Computed values

a-InGaZnO4 cooled at a rate of 3 × 10¹² K/s, O atom (bonded to 2 In, 1 Ga and 1 Zn at 1.96 to 2.35 Å), defect-free, melt-quenched sample 3 by DFT-r2SCAN (remark: such values missed their lab check; a learned potential made the glass) -> ¹⁷O quadrupolar coupling constant C_Q 2.85 MHz, EFG asymmetry parameter η 0.84